Compound	System	Method	Remark	Result
beta-Si3N4	Ag on the Si site (AgSi), charge -2, spin 1/2, about Cs symmetry, nucleus: N with 2 Si at 1.66 to 1.67 Å and 1 Ag at 2.04 Å, 2.04 Å from the atom with the most spin	DD-PBE0 on HSE06 geometries	-	isotropic ¹⁴N hyperfine coupling a 45.4 MHz; axial ¹⁴N hyperfine coupling b (A∥ = a + 2b) 15.2 MHz; quadrupole coupling eQVzz/h of ¹⁴N -3.02 MHz; net spin on the atom (in its Voronoi cell) 0.298 electrons
amorphous 10:1:1 indium-gallium-zinc oxide	O atom (bonded to 4 In; 3.46 Å from the defect) at interstitial H (charge -1; as H on metal; nearest metals Zn at 1.8 Å, In at 1.9 Å, In at 2.9 Å, In at 3.3 Å and In at 3.4 Å)	HSE06 on r2SCAN geometries	such values missed their lab check; a learned potential made the glass; the structure isn't a minimum in HSE06; usually not the lowest form at this charge	quadrupole coupling C_Q of ¹⁷O -1.46 MHz